Crystal; Space group; expt.; Method; Remark; Result
BaAs2Bi; C2/m; -; LDA; -; volume per atom 29.6 Å^3/atom
AuI2Rb; P63/mmc; -; GGA-PBEsol; doubtful; harmonic mean of the directional hole effective masses 1.232 m₀
HfTi; P4/mmm; -; HSE; -; "electronic DOS in a window of about ±0.2 eV centered on the Fermi energy 1.416 states/eV per atom; ⟨vF⟩ 3.733 10⁵ m/s"
L12 Rh3Ti; -; band gap 0 eV (a metal, no gap); WC; -; calculated energy band gap 0.00 eV